Simulation summary

ordered Hg0.5Zn0.5C2N2Se2 (space group P1), neutral N-site vacancy, 28-atom simulation cell, with respect to the elemental phases
functional: LDA
remark: doubtful: it includes the strain energy of another functional's geometry
defect formation energy: 3.55 eV

In6AlP7 (space group C2), Ga substituting for In (site 3 of 3), 1 in 12
functional: r²SCANh
calculated widest gap near the Fermi level: 1.929 eV
calculated gap between filled and empty levels: 1.929 eV

Ru5Rh7 (space group P2/m), substitutional Au on the Rh site (next to 5 Rh and 7 Ru), 1/14 substitution
functional: HSE06
substitution energy: 1.07 eV

FeSi (space group Pm-3m), Bi substituting for Si, 1 in 16
functional: AM05
remark: doubtful: it includes the strain energy of another functional's geometry
substitution energy: 5.96 eV

Ni3Zn4 (space group P6_3/m), neutral Ni-site vacancy, 28-atom simulation cell, Ni-rich chemical potentials
functional: WC
remark: doubtful: it includes the strain energy of another functional's geometry
defect formation energy: 1.53 eV

ordered Mg1.5Cd0.5SnO4 (space group C2/m), neutral Mg-site vacancy (4-fold site), periodic cell with 28 atoms
functional: TASK
remark: doubtful
net spin moment of the cell: 2 μB

NaAlSe2 (space group I4/mcm)
functional: HISS
calculated band gap: 3.74 eV

UScS3 (space group Cmcm), substitutional Cd on the Sc site, 1/6 substitution
functional: HSE06
net spin moment of the cell: 16.5 μB
largest spin moment on one atom: 2.402 μB

BaHfS3 (space group R-3c), neutral Ba vacancy, 30-atom cell, from the pure elements
functional: PBEsol
remark: doubtful
defect formation energy: 7.28 eV

Pd6CuAs (space group I4/mmm), (100) surface, 10.1 Å film
functional: optPBE-vdW
work function: 5.16 eV

Zr2ZnGa3 (space group R-3m)
functional: r2SCAN
density of states within about 0.4 eV of the Fermi level: 0.439 states/eV per atom

Cu3NbS3Se (space group R3m)
functional: DD-r²SCANH
calculated widest gap near the Fermi level: 2.721 eV
calculated gap between filled and empty levels: 2.721 eV

K2Y4Cu4Se9 (space group C2/m), neutral K vacancy, 38-atom cell, from the pure elements
functional: PET-MAD-S 1.6 (machine-learned potential)
defect formation energy: 2.85 eV

(110) Ir3Rh2 surface (space group I4/mmm), 3.8 Å thick film
functional: PBEsol
work function: 5.61 eV

Hf2GaSi2 (space group C2/m)
functional: r2SCAN
lattice constant a: 8.525 Å
lattice constant c: 3.759 Å
density: 9.616 g/cm³
mean distance to the nearest neighbour: 2.562 Å
mean distance from Hf to its 8 nearest neighbours: 2.795 Å

Rh2CuAl8 (space group C2/m), substitutional Si on the Al site (13-fold site), 1/24 substitution
functional: HISS
density of states within about 0.4 eV of the Fermi level: 0.204 states/eV per atom